r2SCAN+rVV10 gives La3AsTe3 (R3c) an incompressibility of 58 GPa.
HSE06 predicts that CsCuS4 (No. 19) has a magnetic moment of 0.00 μ_B/atom.
HSE06 predicts that Cs10Ag5MnTa4Te20 (C2/c) has a calculated band gap including spin-orbit coupling of 0.58 eV.
r2SCAN+rVV10 predicts that Ta2Te (No. 129) has a crystal density of 12.58 g/cm^3, a decomposition energy (negative if stable) of 2 meV/atom, an atomization energy per atom of 6.65 eV atom⁻¹ and a DOS at EF of 0.82 per eV per atom.
r²SCAN predicts that La16CuIr7O48 (No. 2) has a crystal density of 6.96 g/cm^3, a decomposition energy (negative if stable) of 31 meV/atom and an atomization energy per atom of 5.94 eV atom⁻¹.
r²SCAN predicts that HfTaB4 (No. 63) has a crystal density of 11.78 g/cm^3, a decomposition energy (negative if stable) of 21 meV/atom, an atomization energy per atom of 7.40 eV atom⁻¹ and a DOS at EF of 0.21 per eV per atom.
r2SCAN+U gives MnAu2TeO6 (C2) a modulus of rigidity (G) of 33 GPa and an E of 87 GPa.
r²SCAN predicts that TaNi4Zn (No. 216) has a magnetic moment of 0.00 μ_B/atom.
r²SCAN predicts that CsY14Ge12Te2 (Immm) has a volume per atom of 24.7 Å³/atom.
r2SCAN+rVV10 predicts that Ag2PdCl4 (Pbca) has an incompressibility of 32 GPa.
r²SCAN gives Pt8PSe7 (No. 160) a magnetic moment of 0.00 μ_B/atom.
RPBE predicts that the (10-1) surface of La12CoNi9Ir2Al12 (Pm) (remark: on the La3CoNi2 side of (10−1), next to Co) has a RPBE activation energy for CH4 dissociation from the gas phase of 0.72 eV and a RPBE transition-state energy for CH4 dissociation of 0.72 eV.
r2SCAN+rVV10 gives Tl2TiO5 (No. 62) a magnetic moment of 0.00 μ_B/atom.
r²SCAN gives Mg2PdO4 (No. 74) a high-frequency dielectric constant ε∞ (r2SCAN) of 4.92.
r2SCAN+rVV10 gives a (001) slab of Cs12Ag5BiCuV5Te20Se4 (No. 22) a surface formation energy of 0.18 J/m^2.
r²SCAN predicts that a (10-11) slab of 1H-CaAlSi has a surface formation energy of 0.82 J/m^2.
r²SCAN gives Ca2HfTiO6 (No. 146) a magnetic moment of 0.00 μ_B/atom.
r²SCAN gives SrNdAlGeO6 (No. 146) an enthalpy of formation of -3.02 eV atom⁻¹.
r2SCAN+rVV10 predicts that Cu2CdSnTe2Se2 (No. 42) has an enthalpy of formation of -0.32 eV atom⁻¹.
r²SCAN gives KNbTeO6 (No. 46) a crystal density of 4.31 g/cm^3, a decomposition energy (negative if stable) of -63 meV/atom and an atomization energy per atom of 4.99 eV atom⁻¹.
HSE06 gives K2TiSeS2 (No. 15) a calculated direct band gap of 2.25 eV and a calculated band gap including spin-orbit coupling of 2.05 eV.
r2SCANh predicts that Rb4La4Ta6ReSbO28 (P1) has a calculated bandgap of 1.72 eV.
r²SCAN gives Ag10Hg3In3 (No. 164) a magnetic moment of 0.00 μ_B/atom.
r²SCAN gives W9Al (No. 83) an enthalpy of formation of 0.04 eV atom⁻¹.